{"compound": "F on O's site in amorphous In-Zn oxide (In:Zn = 2:1)", "system": "at an O site originally bonded to In at 2.13 Å, In at 2.17 Å, In at 2.18 Å, In at 2.24 Å", "method": "DD-PBE0", "remark": "a learned potential made the glass; not checked against measurements; one site in one model; includes a lasting rearrangement of the glass", "(+/-) level's depth below the conduction band minimum [eV]": -1.24}
{"compound": "Σ3 [1-10] tilt ATGB in fcc Al with (44-5) and (-2-27) terminating planes", "method": "DFT-r2SCAN", "largest interstitial void radius, measured to the nearest nucleus [Å]": 2.15}
{"compound": "borosilicate glass B-O scission by H3PO4 (aqueous, cluster model B(OH)2-OSi(OH)3)", "system": "2 added explicit waters, c(etchant) = 1 mol/L, associative path instead of the lowest path located", "method": "r2SCAN-D4/SMD//B3LYP-D4", "remark": "this method missed its lab check", "ΔG‡ at 25 °C (maximum rise in G from the reactants or any prior minimum) [kJ mol⁻¹]": 57.1}
{"compound": "gas-phase dissociation W(CO)5(CNMe) → W(CO)4(CNMe) + CO", "system": "CNMe: methyl isocyanide", "method": "B2GP-PLYP-D3(BJ)//ωB97X-D3(BJ)", "remark": "not checked against measurements", "bond dissociation energy (BDE) at 0 K [eV]": 2.04}
{"compound": "gaseous SiFBrI⁺", "system": "singlet, cation of: bromofluoroiodosilyl radical", "method": "ωB97X-D3(BJ)", "Hirshfeld charge of the silicon atom [e]": 0.60, "Hirshfeld charge of the fluorine atom [e]": -0.10, "Hirshfeld charge of the bromine atom [e]": 0.19, "Hirshfeld charge of the iodine atom [e]": 0.31}
{"compound": "S at the Σ5 (210)[001] symmetric tilt grain boundary in fcc Cu", "system": "one solute atom per 0.86 nm²", "method": "DFT-r2SCAN", "remark": "only its sign was checked against measurements", "effect of solute on work of separation, per solute atom, Rice-Wang (positive = cohesion-enhancing, negative = embrittling), without solute rearrangement to other surface sites [eV]": -1.32, "change in ideal work of separation per area, solute remaining where cleavage leaves it [J/m^2]": -0.25}
{"compound": "c-elemental silicon", "system": "point defect Tc_i, charge 0, spin 1/2, about D2d symmetry, nucleus: Si with 4 Si at 2.33 to 2.39 Å and 1 Tc at 2.45 Å, 2.45 Å from the atom with the most spin, mean of 4 alike", "method": "DD-PBE0 on HSE06 geometries", "remark": "sensitive to the k-mesh", "spin-up minus spin-down electron count in the atom's Voronoi cell [electrons]": 0.070}
{"compound": "gas-phase silylation TiCpCl3 + Si2H6 → Ti(SiH3)CpCl2 + SiH3Cl", "method": "r2SCAN-D4//ωB97X-D3(BJ)", "remark": "not checked against measurements", "ΔH‡(298 K) relative to separated reactants on the singlet surface [kJ mol⁻¹]": 193.3}
{"compound": "Al:HfO2 in the antipolar Pbca phase, 6.25 cation% Al, with compensating V_O on 1.56% of O sites", "system": "εxx = εyy = +1% referred to the polar phase's (001) plane, this phase's own lowest-energy orientation, one SQS realization, Hf30Al2O63", "method": "HSE06 on r2SCAN+rVV10 geometries", "remark": "not checked against measurements", "HOMO offset relative to the polar Pca2_1 film, with levels aligned at the anions [eV]": 0.06, "lowest unoccupied level relative to that of the polar Pca21 film, aligned at the anions [eV]": 0.08}
{"compound": "OH-terminated amorphous SiO2 (4.1 OH nm⁻²)", "system": "band of the antisymmetric Si-O stretch of O bonded to two Si (the higher in wavenumber of 2 such; one mode per cell) at the reacting site after the step O-H* + O-SiCl3* → (O)2SiCl2* + HCl (earlier: SiCl4 binds at O-H and loses Cl as HCl), supercell cross-section 1.5 nm²", "method": "DFT-PBEsol", "remark": "not checked against measurements; one small patch, and a learned potential made the glass; the product may have lower forms; rough, from few k-points", "infrared band strength per cell, summed over the two in-plane axes [km/mol]": 260}
{"compound": "CuAl2", "space_group": "I4/mcm", "system": "Ag on Cu's site, rich limits set by the pure elements or spontaneous vacancies, ignoring other compounds", "method": "optB86b-vdW on r2SCAN geometries", "remark": "not checked against measurements", "solution energy of Ag under Cu-rich conditions, relative to bulk Ag [eV]": 0.75, "solution energy of Ag under Al-rich conditions, relative to bulk Ag [eV]": 0.27}
{"compound": "CuCl2(001)", "system": "ligand transfer Cl* + Zn(C2H5)2 → C2H5* + ZnCl(C2H5), which hands C2H5 to a top Cu atom (originally bonded to 4 Cl), 1.67 nm² cell", "method": "r2SCAN+rVV10", "remark": "not checked against measurements; a lower magnetic state may exist; its electronic state is in doubt", "binding energy of the reactant on the surface before reaction (negative if bound) [eV]": -0.86}
{"compound": "gas-phase negative ion formation via e⁻ + LuCl2 → LuCl + Cl⁻", "method": "CCSD(T)//ωB97X-D3(BJ)", "remark": "not checked against measurements", "thermochemical threshold at 0 K [eV]": 0.81}
{"compound": "O vacancy–H complex near the amorphous Al2O3/bixbyite In2O3(001) interface", "system": "0.1 Å deep in a-Al2O3, measured from interface 1", "method": "DFT-r2SCAN", "remark": "one site in one model; shallow levels aren't counted; the passivant doesn't stay bonded at the defect", "lowest-energy charge state throughout the gap of In2O3 (bixbyite) [e]": 3}
{"compound": "Ir (iridium)", "space_group": "Fm-3m", "system": "large single-layer 2D island on the (100) terrace, unreconstructed, Wulff construction at 0 K using steps along [010] and [011]", "method": "r2SCAN+rVV10 on rescaled PBEsol geometries", "remark": "this method missed its lab check; not converged with the slab's thickness or the k-mesh", "maximum-to-minimum width ratio of the island": 1.41, "L_step/L_total for island edges along [010] [%]": 0.0, "L_step/L_total for island edges along [011] [%]": 100}
{"compound": "an isolated pair of neutral Zn and Ta atoms", "system": "lowest electronic state found", "method": "scalar-relativistic r2SCAN", "highest occupied molecular orbital energy at a separation of 2.4 Å [eV]": -3.73, "highest occupied molecular orbital energy at a separation of 2.6 Å [eV]": -3.66}
{"compound": "hydroxylated alpha-phase Al2O3 (0001) with 15.3 × 10¹⁴ bridging OH groups per cm²", "system": "Al atom (in C2H6AlO3; bonded to O and C, and to 3 O of the surface) of the adsorbed product of the step O-AlMe2* + O3 → O-AlMe(OOOMe)* (earlier: AlMe3 monomer binds at O-H and loses Me as CH4), adsorbate coverage of 0.73 per nm²", "method": "PBEsol ΔSCF on r2SCAN+rVV10 geometries", "remark": "not checked against measurements; the product may have lower forms", "Al 2p3/2 binding energy shift relative to Al bonded to 3 C in gas-phase trimethylaluminum [eV]": -2.05}
{"compound": "gaseous SiH2(C2H4)", "system": "name: (ethylene)dihydridosilicon", "method": "B2GP-PLYP-D3(BJ)//ωB97X-D3(BJ)", "remark": "not checked against measurements", "vertical ionisation energy (VIE) [eV]": 9.21, "IP_ad [eV]": 8.34}
{"compound": "reaction AlH(EtCp)* → AlH* + (EtCp)* on Al/Co-terminated CoAl(110)", "method": "optB88-vdW//rev-vdW-DF2", "remark": "the same calculation in rev-vdW-DF2 missed its lab check; no saddle, and the path may rise further", "E_max(proposed path) − E(adsorbed reactant) [eV]": 0.73}
{"compound": "AP-stacked bilayer SnS2 along the sliding path from AbC AcB to AbC BaC", "system": "strain: +2% biaxial, stacking order: bottom → top, anions: uppercase", "method": "rev-vdW-DF2", "remark": "not checked against measurements; sensitive to the choice of valence shells", "EDW (shear wall, FK model) [eV/nm]": 0.760, "formation energy of a tensile domain wall within the FK model [eV/nm]": 1.215, "width of a tensile domain wall in the Frenkel–Kontorova model [nm]": 4.94}
{"compound": "decomposition of adsorbed Si2H6 to adsorbed SiH3SiH2 and adsorbed H on silicon-terminated C54 TiSi2(111) with 8.8 preadsorbed bromine atoms per square nanometer", "system": "cell cross-section 1.36 nm^2", "method": "harmonic transition-state theory on optB88-vdW//rev-vdW-DF2", "remark": "the same calculation in rev-vdW-DF2 missed its lab check on clean surfaces' barriers; the surface itself rearranges; the layer has a lower arrangement that the search missed; the search may have missed a lower arrangement of the layer; may include a further rebuilding of the surface; the layer is metastable", "log10(k1/s⁻¹), forward step, T = 200 °C": -5.1, "log10(k1/s⁻¹), forward step, T = 300 °C": -2.2, "log10(k1/s⁻¹), forward step, T = 400 °C": -0.2}
{"compound": "underdense amorphous InGaZnO4 of density 5.24 g/cm³", "system": "In atom (bonded to 5 O at 2.09 to 2.20 Å), pristine structure from quench run 5", "method": "DFT-r2SCAN", "remark": "such values missed their lab check, which had only other elements; a learned potential made the glass", "¹¹⁵In nuclear quadrupole coupling constant (C_Q) [MHz]": -223, "EFG asymmetry parameter η": 0.62}
{"compound": "a-In–Ga–Zn–O with cation ratio In:Ga:Zn = 3:1:1", "system": "In atom (bonded to 6 O; to 5 O without the defect; 2.80 Å from the defect) at interstitial H (charge -1; as a hydroxyl; nearest metals In at 2.7 Å, In at 2.8 Å, In at 2.9 Å, In at 3.0 Å and Zn at 3.1 Å)", "method": "DFT-r2SCAN", "remark": "not checked against measurements; a learned potential made the glass; metals trap two of the electrons, and in HSE06 such forms are almost never as stable as charge +1; includes a lasting rearrangement of the glass; without the cell's charged background, about 0.2 eV higher per unit of positive charge; with the core hole its sign may differ", "initial-state indium 1s core-electron binding energy minus its mean value in the film without defects [eV]": -0.49, "initial-state ΔBE(In 1s) vs. the same atom without the defect [eV]": -0.38}
{"compound": "Nb grown pseudomorphically on Rh(100)", "method": "DFT-PBEsol", "remark": "the same calculation in r2SCAN+rVV10 missed its lab check on wetting", "energy per atom to add ML 1, referenced to strain-free bulk metal (negative if wetting) [eV]": -0.24, "layer-resolved formation energy per atom, ML 2, relative to unstrained bulk metal [eV]": -0.11, "layer-resolved formation energy per atom, ML 3, relative to unstrained bulk metal [eV]": 0.23, "change in surface free energy from the first ML at 0 K, with the metal chemical potential set to the bulk metal [J/m^2]": -0.54, "energy of the substrate-capped first monolayer relative to the uncapped overlayer, per film atom [eV]": -0.80}
{"compound": "parallel bilayer of MoSe2 on WSe2 sliding from AbA BcB to AbA CaC stacking", "system": "anion positions in capital letters, lowest plane first, strained to remove the lattice mismatch", "method": "r2SCAN+rVV10", "remark": "not checked against measurements", "sliding barrier (out of AbA BcB stacking) [meV per unit cell]": 15.25, "sliding barrier per area (out of AbA BcB stacking) [meV/Å²]": 1.614, "sliding energy barrier from AbA CaC stacking [meV per unit cell]": 14.20, "peak interlayer shear stress (out of AbA BcB stacking) [MPa]": 426}
{"compound": "InMe3 adsorbed on AlN(0001), with NH2 on three in four of the top Al atoms and NH3 on the rest", "system": "molecular adsorbate, areal density 1.00 nm⁻²", "method": "r2SCAN+rVV10", "remark": "the slab has an unscreened polarization field", "shortest In_ads–N_surf bond distance [Å]": 2.54, "largest change in In-C bond length on adsorption [Å]": 0.025}
{"compound": "a free-standing (100) film of 6 cation layers cut from monoclinic (P21/c) ZrO2", "system": "with 3 H2O taken up on each face per 28 Å² cell", "method": "r2SCAN+rVV10", "remark": "not checked against measurements", "interlayer spacing between cation layers 1 and 2 (numbered from the surface, averaged over both faces) [Å]": 2.258, "interlayer spacing between cation layers 2 and 3 (numbered from the surface, averaged over both faces) [Å]": 2.800, "interlayer spacing between cation layers 3 and 4 (numbered from the surface, averaged over both faces) [Å]": 2.264}
{"compound": "HCl on Cl-precovered Mo(110) (8.0 Cl/nm²)", "system": "cell cross-section 1.12 nm^2", "method": "rev-vdW-DF2", "total net Bader charge summed over the adsorbate atoms [e]": -0.01, "change in work function due to adsorption [eV]": 0.26, "highest adsorbate normal-mode frequency (harmonic approximation) [cm^-1]": 2740}
{"compound": "Ti_W in a-W2C", "system": "average over sites", "method": "PBEsol on r2SCAN geometries", "remark": "not checked against measurements; a learned potential made the glass", "site-substitution energy against elemental bulk Ti and W [eV]": -1.60}
{"compound": "a bilayer of α-In2Se3 (fourfold side up) on α-In2Se3 (fourfold side down) in AbBcA BcAaB stacking", "system": "sites lettered from the bottom, anions in capitals", "method": "rev-vdW-DF2 in Quantum ESPRESSO on VASP's geometries", "remark": "not checked against measurements", "Δφ (electrostatic potential in vacuum, above minus below) [mV]": 0.3}
{"compound": "unsupported 6-cation-layer (100) slab cleaved from ferroelectric o-HfO2 (Pca21)", "system": "c as the polar axis, 1 O removed from each side per 25 Å² cell, 2 Cl added for every O removed", "method": "r2SCAN+rVV10", "remark": "not checked against measurements", "projection of the mid-slab polar displacement onto its bulk direction, normalized by the bulk magnitude [%]": 104, "size of the in-plane polar shift between the cation and anion sublattices in the middle of the film [Å]": 0.299, "absolute out-of-plane polar displacement of the cations with respect to the anions at mid-film [Å]": 0.000}
{"compound": "solid Ti(dme)Cl4", "system": "molecular crystal in the I-42d structure, primitive cell of 4 formula units", "method": "rev-vdW-DF2", "mean distance between bonded titanium and chlorine atoms [Å]": 2.274, "mean distance between bonded titanium and oxygen atoms [Å]": 2.195, "shortest intermolecular chlorine–hydrogen contact distance [Å]": 2.73, "nearest Cl–Cl distance between neighbouring molecules [Å]": 3.46, "shortest intermolecular chlorine–carbon contact distance [Å]": 3.55}